Cu2SiS3 (space group Imm2, No. 44)
functional: DFT (r2SCAN)
volume: 17.4 Å³ per atom

TiAu5 (space group P-62m, No. 189)
functional: DFT (r2SCAN)
volume: 17.1 Å³ per atom

HfTi2SnC4 (space group P3m1, No. 156)
functional: DFT-PBEsol
remark: doubtful
static dielectric constant: 29.7

KVOBr3Cl (space group P1, No. 1)
functional: DFT (LDA)
calculated band gap: 0.68 eV

InGa3P2Sb2 (space group P3m1, No. 156), -1.5% biaxial strain in the (0001) plane
functional: DFT (r2SCAN)
strain normal to the (0001) plane: 0.612 %

SrBa2Zn2Ga2 (space group R-3m)
functional: r2SCAN+SOC
density of states within about 0.2 eV of the Fermi level: 0.765 states/eV per atom

stannite Cu2CdSiTe4 (space group I-42m), +1% biaxial strain in the (001) plane
functional: hybrid DFT (HSE06)
strain normal to the (001) plane: -1.205 %

Cu2TlAlSe3S (space group P1, No. 1)
functional: SevenNet-l3i5 (machine-learned potential)
formation energy: -0.46 eV per atom